Computed values

itsiite (Ba2CaSi4B2O14) by r2SCAN meta-GGA => Fröhlich coupling constant α for electrons 2.94, electron polaron binding energy 176 meV, electron-polaron mass m_pol 1.0 m₀, effective longitudinal optical phonon frequency 57 meV
GeAs2-type SiP2 by r2SCAN with spin–orbit coupling => thermoelectric power of the undoped crystal parallel to the a axis at 900 K 155 μV K⁻¹, intrinsic b-axis thermopower at 900 K 281 μV K⁻¹, Sc (undoped, 900 K) -731 μV K⁻¹